At the r2SCAN+rVV10 level, Sc3BSe6 (P1) shows a ρ_calc of 4.45 g/cm3, a formation energy with respect to competing phases of 47 meV per atom, a cohesive energy of 5.00 eV/atom and a N(EF) of 0.07 per eV per atom.
At the r2SCAN level, hexagonal Co₄SbTe₃ (P6₃/mmc) shows an E_form of 0.0 eV/atom.